We ran DFT (PBEsol) on the (11-20) rhombohedral B₂NP surface [R3m] (5.8 Å thick) and found that its surface energy σ is 0.20 J m-2.

We ran revTPSS on the (010) surface of orthorhombic tantalum pentoxide (Ta₂O₅) [Pmmn] (13.1 Å thick) (remark: doubtful: it includes the strain energy of another functional's geometry) and found that its surface energy σ is 0.74 J m-2.

When the (010) orthorhombic PtNiSi₂ surface [Pmc2₁] (17.6 Å thick) is calculated with DFT (PBEsol) (remark: doubtful: it includes the strain energy of another functional's geometry), the surface energy σ is 2.32 J m-2.

In the lab, ZnSe (F-43m) shows a surface energy of 0.6 J/m² ((110) face, fracture energy, fracture experiments). We ran DFT (PBE) on the (10-10) wurtzite zinc selenide surface (10.3 Å thick) (remark: doubtful: it includes the strain energy of another functional's geometry) and found that its surface energy σ is 0.27 J m-2.

We ran DFT (PBE) on the (010) surface of BaZrFe4P4 [C2/m] (7.7 Å film) (remark: doubtful) and found that its surface energy σ is 1.20 J m-2.

When the (11-20) surface of PbS [P63mc] (8.2 Å film) is calculated with PET-OMat-S (machine-learned potential), the surface energy σ is 0.27 J m-2.

When the (010) orthorhombic SnGeO₄ surface [Cmmm] (13.1 Å thick) is calculated with DFT (PBEsol), the surface energy σ is 1.11 J m-2.

When the (010) surface of orthorhombic hafnium silicate (HfSiO₄) [Cmmm] (16.4 Å thick) is calculated with rSCAN (remark: doubtful: it includes the strain energy of another functional's geometry), the surface energy σ is 1.54 J m-2.

We ran DFT (PBE) on the (100) tetragonal RuAl₂ surface [I4/mmm] (12.5 Å thick) (remark: doubtful: it includes the strain energy of another functional's geometry) and found that its surface energy σ is 2.45 J m-2.

We ran DFT (PBEsol) on the (110) surface of orthorhombic iron diantimonide (FeSb₂) [Pnnm] (8.6 Å thick) (remark: doubtful) and found that its surface energy σ is 1.25 J m-2.

When the (11-20) trigonal Ga₂AlN₃ surface [P3m1] (4.8 Å thick) is calculated with r2SCAN+rVV10 (remark: doubtful: it includes the strain energy of another functional's geometry), the surface energy σ is 2.42 J m-2.

When the (010) monoclinic NaAgCo₂O₄ surface [C2/m] (4.3 Å thick) is calculated with DFT (r2SCAN) (remark: doubtful: it includes the strain energy of another functional's geometry), the surface energy σ is 1.80 J m-2.

When the (11-20) rhombohedral InAlN₂ surface [R3m] (8.3 Å thick) is calculated with PBEsol+D3 (remark: doubtful: it includes the strain energy of another functional's geometry), the surface energy σ is 1.83 J m-2.

We ran PBE+D3(BJ) on the (11-20) surface of Na3Cl2Br [P-6m2] (6.0 Å film) (remark: doubtful: it includes the strain energy of another functional's geometry) and found that its surface energy σ is 0.41 J m-2.

We ran DFT-LDA on the (100) surface of Cu2Sb-type MnAlGe [P4/nmm] (5.8 Å film) (remark: doubtful: it includes the strain energy of another functional's geometry) and found that its surface energy σ is 1.79 J m-2.

When the (100) surface of TiNbSi2 [Immm] (3.6 Å film) is calculated with DFT (PBEsol) (remark: doubtful: it includes the strain energy of another functional's geometry), the surface energy σ is 2.30 J m-2.

We ran DFT (r2SCAN) on the (100) tetragonal TaMoN surface [P4/nmm] (6.2 Å thick) (remark: doubtful: it includes the strain energy of another functional's geometry) and found that its surface energy σ is 3.32 J m-2.

We ran SevenNet-l3i5 (machine-learned potential) on the (101) surface of tetragonal bismuth oxyselenide (Bi₂O₂Se) [I4/mmm] (11.1 Å thick) and found that its surface energy σ is 0.39 J m-2.

We ran SevenNet-l3i5 (machine-learned potential) on the (100) surface of orthorhombic titanium monosilicide (TiSi) [Cmmm] (14.5 Å thick) and found that its surface energy σ is 1.40 J m-2.

When the (001) monoclinic Ru₂Ir surface [C2/m] (12.5 Å thick) is calculated with DFT (PBE), the surface energy σ is 3.13 J m-2.

We ran PET-MAD-S 1.6 (machine-learned potential) on the (11-20) surface of HfZrN2 [P-6m2] (7.9 Å film) and found that its surface energy σ is 2.68 J m-2.

Measurements on Si3N4 (phase not stated) find a mean surface energy of 1.8 J/m² (clean powder). When the (0001) beta-silicon nitride surface (5.9 Å thick) is calculated with DFT (PBEsol) (remark: doubtful: it includes the strain energy of another functional's geometry), the surface energy σ is 2.78 J m-2.

When the (001) surface of rock-salt ZrN [Fm-3m] (6.9 Å film) is calculated with DFT-LDA (remark: doubtful: it includes the strain energy of another functional's geometry), the surface energy σ is 1.92 J m-2.

When the (0001) surface of rhombohedral YOF [R-3m] (6.3 Å film) is calculated with DFT (PBEsol), the surface energy σ is 1.08 J m-2.

When the (001) FeSi-type cobalt monogermanide surface (4.6 Å thick) is calculated with DFT (PBE) (remark: doubtful: a missing or small moment may come from starting with too little spin, or none), the surface energy σ is 1.25 J m-2.

We ran PET-OMat-S (machine-learned potential) on the (10-10) trigonal Mg₂CdO₃ surface [P-3m1] (5.4 Å thick) and found that its surface energy σ is 2.02 J m-2.

We ran DFT (r2SCAN) on the (100) surface of ε-Ag3Sn [Pmmn] (9.5 Å film) (remark: doubtful: it includes the strain energy of another functional's geometry) and found that its surface energy σ is 0.63 J m-2.

When the (100) alpha-tungsten trioxide surface [P4/ncc] (13.2 Å thick) is calculated with PET-OMat-S (machine-learned potential), the surface energy σ is 0.94 J m-2.

When the (010) monoclinic CuGaSSe surface [Cc] (3.8 Å thick) is calculated with DFT-LDA (remark: doubtful: it includes the strain energy of another functional's geometry), the surface energy σ is 0.51 J m-2.

When the (100) surface of Pt3Se4Te2 [C2/m] (6.7 Å film) is calculated with DFT (PBE), the surface energy σ is 0.49 J m-2.

When the (101) tetragonal BaNi₂As₂ surface (11.6 Å thick) is calculated with DFT (PBEsol), the surface energy σ is 0.78 J m-2.

When the (110) beta-strontium disilicide surface (4.7 Å thick) is calculated with DFT (PBEsol), the surface energy σ is 0.74 J m-2.